We ran r²SCAN+U on VP2O6 [C2/c] and found that its volume is 12.3 Å³/atom.